[HSE06] cubic indium sesquioxide, Zn–Zn defect pair (Zn_{In}–Zn_{In}), charge -1, spin 1/2, on the In site with 6 O at a mean 2.18 Å and the In site with 6 O at a mean 2.19 Å, about C1 symmetry, nucleus: In with 6 O at 2.13 to 2.25 Å, 2.25 Å from the atom with the most spin (remark: this charge is never the stable one): NQCC of ¹¹⁵In = 165 MHz, asymmetry of the EFG tensor = 0.63, local spin population from Voronoi analysis = -0.005 electrons, spin-up minus spin-down s occupation in the atom's PAW sphere = -0.004 electrons, p contribution to the site's PAW-sphere spin magnetisation = -0.004 electrons, d-orbital spin population in the atom's PAW sphere = 0.001 electrons
[HSE06] indium gallium zinc oxide (#10), Co substituting for Ga (Co_{Ga}), Ga and Zn ordered in rows, charge -1, spin 3/2, about Cs symmetry, nucleus: In with 6 O at 2.15 to 2.22 Å, 3.6 Å from the atom with the most spin, mean of 2 alike: NQCC of ¹¹⁵In = 159 MHz, asymmetry of the EFG tensor = 0.61, local spin population from Voronoi analysis = 0.001 electrons, spin-up minus spin-down s occupation in the atom's PAW sphere = 0.001 electrons, p contribution to the site's PAW-sphere spin magnetisation = 0.001 electrons